Simulation summary

A surface Hf atom (bonded to 7 O; 1.4 Å below the adsorbate-free surface's top heavy atom) beside reacted XeF2 (split into Xe (with no bond to the surface) and 2 × F (on Hf)) on hydroxylated m-HfO2(001) at a bridging OH coverage of 7.6 nm⁻² (surface concentration Γ = 0.95 nm⁻²) was studied in HSE06 ΔSCF on r2SCAN+rVV10 geometries (remark: its lab check passed, but had no case like this; its calibration, in a metal, may not carry over; other products may be lower; less sure for a transition metal in a compound), where its Hf 4f7/2 core ionization energy (relative to the vacuum level of the surface with no adsorbate, calibrated using one experimental peak) equals 21.12 eV.